ZrS₂, two-dimensional crystal, isotropic in-plane strain of +1% by DFT-PBE (remark: without LO-TO splitting) → highest-frequency Γ mode without LO–TO splitting 326 cm-1
ScIn₂N₃ [Cmc2₁], +1% uniaxial strain parallel to [001] by DFT-r2SCAN → maximum first-shell In–neighbour separation r_max 2.183 angstrom, average Poisson strain -0.314 %
Hg₅S₃SeTe [R3m], biaxially strained by -1.5% in the (0001) plane by CHGNet 0.3.0 (machine-learned potential) → cell volume per atom 29 Å^3/atom
In8Te2Se5S [P3m1] by PET-MAD-S 1.6+D3(BJ) (machine-learned potential) → cell volume per atom 30 Å^3/atom